Simulation summary

| crystal | symmetry | case | theory | remark | result |
|---|---|---|---|---|---|
| Ca2LaNbO6 | R3, No. 146 | hole self-trapping | r2SCAN | - | polaron self-trapping energy 0.74 eV; energy level above the valence band maximum 2.01 eV; energy cost of the lattice distortion 1.27 eV |
| diamond-cubic Ge | Fd-3m | self-trapped hole | r2SCAN | no self-trapped carrier was found | polaron self-trapping energy 0.00 eV |
| Ba2(BO3)Br | P-3m1, No. 164 | hole self-trapping | r2SCAN | - | polaron self-trapping energy 0.50 eV; energy level above the valence band maximum 1.55 eV; energy cost of the lattice distortion 1.05 eV |
| PdSe2O5 | C2/c, No. 15 | hole self-trapping | r2SCAN+rVV10 | no self-trapped carrier was found | polaron self-trapping energy 0.00 eV |
| CaSn2F6 | P-1, No. 2 | hole self-trapping | r2SCAN+rVV10 | - | polaron self-trapping energy 0.91 eV; energy level above the valence band maximum 2.36 eV; energy cost of the lattice distortion 1.45 eV; activation energy for hopping 0.49 eV |
| TaTe4I | P-1, No. 2 | hole self-trapping | r2SCAN+rVV10 | no self-trapped carrier was found | polaron self-trapping energy 0.00 eV |
| Cu2In2Se3S | C2 | self-trapped hole | r2SCAN | no self-trapped carrier was found | polaron self-trapping energy 0.00 eV |
| gallium oxide | Pbcn, No. 60 | hole self-trapping | r2SCAN | - | polaron self-trapping energy 0.76 eV; energy level above the valence band maximum 2.06 eV; energy cost of the lattice distortion 1.30 eV |
| Ga2GeSe | I-42d, No. 122 | electron self-trapping | r2SCAN | no self-trapped carrier was found | polaron self-trapping energy 0.00 eV |
| Hf3GeO8 | I-42m, No. 121 | hole self-trapping | r2SCAN | - | polaron self-trapping energy 0.49 eV; energy level above the valence band maximum 1.52 eV; energy cost of the lattice distortion 1.03 eV; activation energy for hopping 0.22 eV |
| K2CdO2 | Pbcn, No. 60 | hole self-trapping | r2SCAN | - | polaron self-trapping energy 0.46 eV; energy level above the valence band maximum 1.09 eV; energy cost of the lattice distortion 0.63 eV |
| CsYCdSe3 | Cmcm, No. 63 | electron self-trapping | r2SCAN+rVV10 | no self-trapped carrier was found | polaron self-trapping energy 0.00 eV |
| Ba2ZnGe2O7 | P-421m, No. 113 | hole self-trapping | r2SCAN | - | polaron self-trapping energy 0.68 eV; energy level above the valence band maximum 1.66 eV; energy cost of the lattice distortion 0.98 eV |
| RuMo2Se4 | P-1 | self-trapped electron | r2SCAN | no self-trapped carrier was found | polaron self-trapping energy 0.00 eV |
| silica | Cc, No. 9 | electron self-trapping | r2SCAN | no self-trapped carrier was found | polaron self-trapping energy 0.00 eV |
| delafossite LaCuO2 | - | hole self-trapping | r2SCAN | - | polaron self-trapping energy 0.42 eV; energy level above the valence band maximum 1.03 eV; energy cost of the lattice distortion 0.61 eV; activation energy for hopping 0.15 eV |